{"formula": "lone W adatom on two epitaxial Zn monolayers strained to the in-plane lattice of the underlying Cu(100)", "xc": "r²SCAN+rVV10", "remark": "this method missed its lab check on metal adatoms; a lower site may have been missed; the adatom is metastable, as it's lower once it enters or rearranges the surface; the adatom is partly embedded, or the surface buckles under it; functionals disagree on its spin; the added element's arrangement is assumed", "adsorption energy referenced to the isolated gas-phase atom (negative if bound) [eV]": -3.851}
{"formula": "titanium adatom on rhodium (100)", "xc": "r²SCAN+rVV10", "remark": "this method missed its lab check on metal adatoms; the program warned about an electronic state", "adsorption energy referenced to the isolated gas-phase atom (negative if bound) [eV]": -6.698}